Simulation summary

crystal  functional  remark  log10 of the forward rate coefficient in s⁻¹ per surface site at 200 °C, for unit coverages of the reactants  log10 of the forward rate coefficient in s⁻¹ per surface site at 300 °C, for unit coverages of the reactants  log10 of the forward rate coefficient in s⁻¹ per surface site at 400 °C, for unit coverages of the reactants
*NH3 + *O → *NH2 + *OH on MoSi2(10-11) (hexagonal, Si-terminated)  harmonic transition-state theory on rev-vdW-DF2  this method missed its lab check on barriers; a lower minimum lies just before the saddle  13.0  13.1  13.1